Computed values

As$_{2}$CdK$_{4}$ [R-3m], neutral missing Cd atom, in the cadmium-rich limit by r2SCAN => defect formation energy 1.8 eV
PbSr$_{3}$ [Pm-3m], (221) surface by PBE => surface energy 0.4 J/m2
Ac$_{2}$F$_{5}$I [P-3m1] by r2SCAN => bulk modulus 36 GPa
HfO$_{2}$ with a four-coordinated vacancy next to scandium under Δμ(O) = −2.6 eV conditions by VASP (HSE06 single points, Freysoldt) (remark: Fermi level 2 eV below the conduction edge) => formation energy 3.32 eV
CaCo$_{2}$Si$_{2}$ [I4/mmm] by r2SCAN => density 4.81 g/cm³, energy above competing phases -48 meV/atom, cohesive energy 4.72 eV/atom, states at Fermi level 0.32 per eV per atom
InMg$_{3}$P$_{3}$ [P2$_{1}$/c] by r2SCAN => net moment 0.0 μB/atom
Zn3S2F2 [C2/c] by r²SCAN+rVV10 => volume 16 Å³/atom
Li5AlO4 [Pbca], element: Li, temperature: 600, vacancies: 2 by PET-MAD corrected by r²SCAN, by classical dynamics (remark: an upper limit) => log10 of Li's tracer diffusion coefficient (or its upper limit) at 600 K with 2% of its sites empty, in dynamics under a potential corrected by DFT -7.18 cm²/s, log ionic conductivity of Li (or its upper limit) at 600 K with 2% of its sites empty -1.81 log₁₀ of S/cm